Computed values

Ca5Si2N6 (C2/m), positive charge carriers (holes) by r²SCAN with spin–orbit coupling → highest power factor over relaxation time (300 K) 10 ×10¹⁰ W/(m K² s), highest power factor over relaxation time (600 K) 18 ×10¹⁰ W/(m K² s), highest power factor over relaxation time (900 K) 20 ×10¹⁰ W/(m K² s)
SrAlSi5O2N7 (P1), conduction electrons by r²SCAN with spin–orbit coupling → Seebeck coefficient at 300 K (doping 1e+18 per cm³) -396 μV/K, Seebeck coefficient at 300 K (doping 1e+19 per cm³) -206 μV/K, Seebeck coefficient at 300 K (doping 1e+20 per cm³) -65 μV/K
YCl3 (C2/m), electrons by r²SCAN with spin–orbit coupling → Seebeck coefficient at 600 K (doping 1e+18 per cm³) -734 μV/K, Seebeck coefficient at 600 K (doping 1e+19 per cm³) -536 μV/K, Seebeck coefficient at 600 K (doping 1e+20 per cm³) -340 μV/K, Seebeck coefficient at 600 K (doping 1e+21 per cm³) -154 μV/K
SrCaAl2Si2N6 (P1), at 300 K by DFT (r2SCAN) → frequency below which heat is carried (50%) 69 cm-1, frequency below which heat is carried (90%) 340 cm-1